HISS run on monoclinic HfO2 (P2_1/c), Sn-H pair (Sn_Hf–H_i), net spin moment: 0 μB for charge +1, 1 μB for charge 0 (remark: one charge is never the lowest (negative U); from an extrapolated curve; such barriers missed their lab check, and real ones can be far lower) finished: classical capture barrier from the configuration-coordinate curves (electron capture at charge +1) = 0.00 eV
r²SCAN run on HfZrO4 (Pc), La on Zr's site, net spin 3 μB at charge +2 and 2 μB at charge +1 (remark: the same atoms are lower as another defect; the spin is unsure; one charge would lose its carrier to a band; the host also self-traps holes; from an extrapolated curve; such barriers missed their lab check, and real ones can be far lower) finished: classical capture barrier from the configuration-coordinate curves (hole capture at charge +1) = 0.25 eV, Marcus capture barrier (hole capture at charge +1) = 0.26 eV
DD-r²SCAN run on anatase TiO2 (I4_1/amd), Zn-for-Ti substitution (Zn_Ti), net spin moment: 1 μB for charge +1, 0 μB for charge 0 (remark: the same atoms are lower as another defect; such barriers missed their lab check, and real ones can be far lower) finished: classical capture barrier from the configuration-coordinate curves (electron capture at charge +1) = 0.35 eV
DD-r²SCAN run on 4H-SiC, Mg-C pair (Mg_Si–C_i), quasi-cubic Si site, spin moment 0 μB in charge state 0 and 1 μB in charge state -1 (remark: such barriers missed their lab check, and real ones can be far lower) finished: classical capture barrier from the configuration-coordinate curves (hole capture at charge -1) = 1.96 eV, Marcus capture barrier (hole capture at charge -1) = 0.53 eV
r²SCAN run on diamond cubic Si (Fd-3m), Ga-S pair (Ga_Si–S_Si), net spin moment: 0 μB for charge +1, 1 μB for charge 0 (remark: from an extrapolated curve; such barriers missed their lab check, and real ones can be far lower) finished: classical capture barrier from the configuration-coordinate curves (electron capture at charge +1) = 0.12 eV
DD-r²SCAN run on monoclinic ZrO2, C interstitial defect (C_i), total magnetic moment 1 μB for q = +3 and 0 μB for q = +2, metastable configuration at q = +2 (remark: one charge is never the lowest (negative U); the host also self-traps holes; such barriers missed their lab check, and real ones can be far lower) finished: classical capture barrier from the configuration-coordinate curves (hole capture at charge +2) = 0.21 eV, Marcus capture barrier (hole capture at charge +2) = 0.18 eV